| formula | symmetry | method | average volume per atom [Å³ per atom] |
|---|---|---|---|
| Ca3YPd4 | P4/mmm | r2SCAN | 21.6 |
| Mg3HfTiMnN6 | C2 | SevenNet-l3i5 (machine-learned potential) | 10.2 |
| Zn3Al5 | R-3m | MACE-MPA-0 (machine-learned potential) | 16.1 |
| SrZn2In | R3m | r²SCAN+SOC | 25.1 |
| Cs2AgBi | Cmcm | r2SCAN | 44.5 |
| PdNiAgIn2 | P3m1 | HSE06 | 18.2 |
| InAu2Bi | Pmma | r2SCAN | 24.3 |
| FePt4Pd4 | I4/mmm | EAM (force field) | 14.3 |